Simulation summary

clean 2×1-reconstructed Si(001) with two top layers of Ge, reaction AsH3(g) → AsH2* + H* (dissociative adsorption) at the two atoms of one dimer (bare Ge and bare Ge), 2.36 nm² slab cell / r²SCAN+rVV10 / As-Ge distance at the transition state (a bond that the reaction forms) 2.47 Å / H-Ge distance at the transition state (a bond that the reaction forms) 1.99 Å / As-H distance at the transition state (a bond that the reaction breaks) 1.71 Å / lower bound on the transition state's imaginary frequency 859 cm-1
bare Ge(001)-2×1 surface, reaction AsH3(g) → AsH2* + H* (dissociative adsorption) at the two atoms of one dimer (bare Ge and bare Ge), 2.56 nm² slab cell / r²SCAN+rVV10 / As-Ge distance at the transition state (a bond that the reaction forms) 2.48 Å / H-Ge distance at the transition state (a bond that the reaction forms) 2.01 Å / As-H distance at the transition state (a bond that the reaction breaks) 1.70 Å / lower bound on the transition state's imaginary frequency 844 cm-1